Calculated properties

We ran DFT-PBEsol on BaNaSeF (P4/nmm, #129) and found that its lowest optical phonon at the zone centre (negative if imaginary) is 63.62 cm⁻¹, its mean electronic relative permittivity is 4.163, its long-wavelength refractive index (mean over directions) is 2.041 and its birefringence (extraordinary less ordinary index) is -0.107.